DFT results

compound  symmetry  functional  heat of formation [eV per atom]
Ba2HgAs2  Cmc21  r²SCAN+rVV10  -1.09